First-principles data

Compound, System, Method, Remark, Result
"Ru(0001), with a quarter layer of O in hcp hollows (2×2)", "band of the symmetric Ru-O stretch of O bonded to Mo and two Ru (one mode per cell) at the reacting site after the step MoO2Cl2 → MoO2Cl* + Cl*, 1.0 nm² cell", PBEsol, the product may have lower forms, mean bond length ⟨r⟩ of the stretching bonds 2.100 Å
periclase (magnesium oxide), "pair made of the Mg vacancy and a Ti atom occupying a Mg lattice site, charge -2, spin 1, about C2v symmetry, nucleus: O with 6 Mg at 2.07 to 2.18 Å, 4.7 Å from the atom with the most spin, mean of 4 alike", r²SCAN on HSE06 geometries, -, oxygen-17 quadrupole coupling constant (QCC) 0.26 MHz; ∫(ρ↑ − ρ↓) dV over the atom's Voronoi cell 0.001 electrons